DFT results

Calculations on MgZrIrAl in F-43m with rSCAN yield an average electron effective mass of 1.25 m_e.

With HSE, we obtain for Cd4Zn2S3Te3 in Cm ((001) plane strained biaxially by +1%) a calculated lowest direct band-gap energy E_dir of 1.022 eV, a ΔE vs. the undeformed cell of 1.391 meV per atom and an average in-plane stress (tensile positive) of 0.939 GPa.

Calculations on NbZrSTe3 in P3m1 with r²SCAN+rVV10 yield a cell volume per atom of 26.7 Å³/atom.

With GGA-PBEsol, we obtain for NaBaHgBi in F-43m a lowest optical phonon frequency at Γ (imaginary shown as negative) of 45.02 cm⁻¹ and an optical birefringence (extraordinary minus ordinary) of 0.000.